compound, system, method, remark, most stable charge state over the full Ge bandgap [e]
ordinary germanium-germanium bond near the boundary between nitridated GeO₂ and the Ge(001) surface, "depth in Ge = 1.1 Å, relative to interface 2", HISS, one site in one model; shallow levels aren't counted, 0.00